the study of a defect (r²SCAN, against HSE06's band edges) gives interstitial Cu in SrB2O3F2 (P31m) a mid-gap defect formation energy in the most favourable chemical-potential limit of 4.32 eV and an interstitial incorporation energy of copper from its elemental phase, with the Fermi level at the centre of the band gap of 4.32 eV. the study of a defect (r²SCAN, against HSE06's band edges) gives the Cl interstitial (Clᵢ) in GaAl₅O₉ (C2/m) a mid-gap defect formation energy in the most favourable chemical-potential limit of 6.85 eV and an interstitial incorporation energy of chlorine from its elemental phase, with the Fermi level at the centre of the band gap of 5.65 eV.